When PtCo3CuAl3 (P4mm) is calculated with PET-OMat-S (machine-learned potential), the lowest zone-center optical phonon frequency (negative if imaginary) is 90.41 1/cm.
When Al$_{10}$TiW (P312) ([0001] axis strained uniaxially by -2%) is calculated with PET-OMAD-S (machine-learned potential), the atomic volume is 15.3 Å3/atom.
When AlYO$_3$ (Imma) (+2% (001) biaxial strain, out-of-plane dimension fixed) is calculated with DFT-PBEsol, the computed direct gap E$_g$,dir is 4.391 eV.
When MoCoSr$_2$O$_6$ (Fm$\bar{3}$m) is calculated with DFT-PBEsol (remark: doubtful), the DOS spin polarization near E$_F$ is -84.74 %.
When CsCl-type TlBr (Pm-3m) is calculated with GW (G₀W₀@PBE), the computed E$_{gap}$ is 3.12 eV. Experimentally, it has a band gap of 2.68 eV (CsCl type).
When GeCSi$_2$O$_8$ (C2) is calculated with DFT-PBE, the atomic volume is 12.4 Å3/atom.
When Cd2Hg2ZnTe5 (R3m) (+0.75% biaxial strain in the (0001) plane) is calculated with DFT-PBE, the E$_{strain}$ is 0.701 meV atom⁻¹ and the half-trace of the in-plane stress tensor (compression negative) is 0.493 GPa.
We ran SevenNet-l3i5 (machine-learned potential) on Al$_2$GaScO$_6$ (R3) and found that its atomic volume is 9.7 Å3/atom.
We ran DFT-PBE on PtWTi$_2$Si$_4$ (Pm) and found that its formation energy per atom is -0.42 eV/atom.
When GaInPAs (Pmm2) ((001)-plane biaxial strain: -0.75%) is calculated with MS2, the computed E$_{gap}$ is 0.50 eV.
When SnSi$_4$C$_2$Ge$_3$ (Cm) ((001)-plane biaxial strain: +1%) is calculated with DFT-r2SCAN, the electronic DOS in a window of about ±0.2 eV centered on the Fermi energy is 0.035 states/eV per atom, the E$_{strain}$ is 2.411 meV atom⁻¹ and the half-trace of the in-plane stress tensor (compression negative) is 2.183 GPa.
We ran SevenNet-0 (machine-learned potential) on In3GaN3As (P3m1) (-1% biaxial strain in the (11-20) plane) (remark: doubtful: it relaxed to a cell whose proportions differ from the given one's by over 8%) and found that its lowest zone-center optical phonon frequency (negative if imaginary) is 28.19 1/cm.